short-circuited TaC(111)/wz-Ga₀.₆₇Sc₀.₃₃N(0001)/TaC(111) heterostructure with each electrode terminated by its C plane, 8 cation monolayers, zigzag-chain minority-cation order, rs-TaC epitaxially strained to the film, abrupt interfaces, single-domain state, values for the interface that P points away from | r²SCAN+rVV10 (remark: not checked against measurements) | N(film)–C(electrode) contacts per unit interface area 10.6 per nm² | minimum d(N–C) across the interface (film N, electrode C) 1.43 Å | average N(film)–C(electrode) bond length 1.43 Å | Sc(film)–C(electrode) contacts per unit interface area 10.6 per nm² | minimum d(Sc–C) across the interface (film Sc, electrode C) 2.36 Å | average Sc(film)–C(electrode) bond length 2.37 Å